DFT results

## Ta(NtBu)(NEt2)3 adsorbed on TiN(111), with a full layer of NH in the places of the next N, coverage 0.68 per nm², intact
r2SCAN+rVV10 results
remark: an idealized termination
d<sub>min</sub>(H_ads···H_surf), nonbonded: 1.99 Å
largest change in Ta-N bond length on adsorption: 0.013 Å

## Ru(EtCp)2 adsorbed on AlN(0001), with NH2 on three in four of the top Al atoms and NH3 on the rest, molecularly adsorbed at 1.00 per nm²
r2SCAN+rVV10 results
remark: the slab has an unscreened polarization field
d<sub>min</sub>(H_ads···H_surf), nonbonded: 2.12 Å
largest change in Ru-C bond length on adsorption: 0.011 Å

## SiH2(NEt2)2 adsorbed on Si(111), with one H on each top Si atom, molecularly adsorbed at 0.65 per nm²
r2SCAN+rVV10 results
d<sub>min</sub>(H_ads···H_surf), nonbonded: 2.28 Å

## Si(nPr)Cl3 adsorbed on α-cristobalite SiO2(101) with 2.4 OSiMe3 and 2.4 OH per nm², molecularly adsorbed at 0.61 per nm²
r2SCAN+rVV10 results
remark: one of several forms of this termination
d<sub>min</sub>(H_ads···H_surf), nonbonded: 2.15 Å
largest change in Si-Cl bond length on adsorption: 0.011 Å

## HNMe2 adsorbed on diamond(100)-(2×1), with one H on each dimer atom, molecularly adsorbed at 0.99 per nm²
r2SCAN+rVV10 results
d<sub>min</sub>(H_ads···H_surf), nonbonded: 2.33 Å

## adsorbed H<sub>2</sub>O on 4H-SiC(0001):H with every surface Si site bearing one H, molecularly adsorbed at 1.02 per nm²
r2SCAN+rVV10 results
d<sub>min</sub>(H_ads···H_surf), nonbonded: 2.04 Å
largest change in O-H bond length on adsorption: 0.002 Å

## HCl on Ge(111) whose top Ge atoms each carry one H, molecularly adsorbed at 0.80 per nm²
r2SCAN+rVV10 results
d<sub>min</sub>(H_ads···H_surf), nonbonded: 1.80 Å
largest change in Cl-H bond length on adsorption: 0.012 Å

## C<sub>2</sub>H<sub>6</sub> adsorbate on NH<sub>2</sub>/NH-terminated β-Si<sub>3</sub>N<sub>4</sub>(0001) (6.0 NH<sub>2</sub> nm⁻², 6.0 NH nm⁻²), molecularly adsorbed at 0.67 per nm²
r2SCAN+rVV10 results
d<sub>min</sub>(H_ads···H_surf), nonbonded: 2.40 Å
largest change in C-H bond length on adsorption: 0.002 Å
largest change in carbon-carbon bond length on adsorption: 0.001 Å

## HexSH adsorbed on Si0.5Ge0.5(100)-(2×1), with one H on each dimer atom, molecularly adsorbed at 0.82 per nm²
r2SCAN+rVV10 results
remark: one random arrangement of the alloy
d<sub>min</sub>(H_ads···H_surf), nonbonded: 2.28 Å

## SiH4 adsorbed on amorphous Si2N2O with 1.7 NH2, 3.4 OH and 3.4 NH per nm², coverage 0.85 per nm², intact
r2SCAN+rVV10 results
remark: one small patch, and a learned potential made the glass; the surface is metastable, as it has a lower form
d<sub>min</sub>(H_ads···H_surf), nonbonded: 2.20 Å
largest change in Si-H bond length on adsorption: 0.004 Å

## C<sub>2</sub>H<sub>6</sub> at the θ-TaN(0001) surface, fully NH-terminated on the next N sites, molecularly adsorbed at 1.12 per nm²
r2SCAN+rVV10 results
remark: an idealized termination
d<sub>min</sub>(H_ads···H_surf), nonbonded: 2.16 Å
largest change in C-H bond length on adsorption: 0.002 Å
largest change in carbon-carbon bond length on adsorption: 0.001 Å

## Ti(OtBu)4 adsorbed on hydroxylated α-Al2O3(0001), with 15.3 bridging OH per nm², molecularly adsorbed at 0.73 per nm²
r2SCAN+rVV10 results
d<sub>min</sub>(H_ads···H_surf), nonbonded: 2.07 Å